## orthorhombic Mo$_{3}$PtB$_{4}$ (Pmmm, #47), uniaxially strained by +1.5% along [100]
PET-OMat-S (machine-learned potential) results
atomic volume: 10.5 Å3/atom

## rhombohedral Ta$_{2}$MoCo$_{9}$ (R3m, #160)
DFT (LDA) results
atomic volume: 11.1 Å3/atom

## tetragonal Sr$_{2}$Pd$_{3}$ZnGe$_{4}$ (P-4m2, #115), uniaxially strained by +1% along [001]
DFT-PBEsol results
atomic volume: 19.4 Å3/atom

## hexagonal LaFCl$_{2}$ (P6$_{3}$/mmc, #194), under biaxial strain of -0.8% in the (0001) plane
vdW-DF-C09 results
atomic volume: 22.3 Å3/atom